1. amorphous InGaZnO4 (cooled at 270 K/ps), O atom (bonded to 3 In and 2 Ga; to 3 In and 1 Ga without the defect; 2.82 Å from the defect) at an O vacancy (charge +2; the missing O was bonded to 3 In and 1 Ga; nearest metals In at 2.2 Å, In at 2.3 Å, Ga at 2.3 Å, In at 2.7 Å and In at 3.4 Å): LAK on r²SCAN geometries (remark: such values missed their lab check; a learned potential made the glass; the structure isn't a minimum in HSE06) quadrupole coupling C_Q of ¹⁷O 2.99 MHz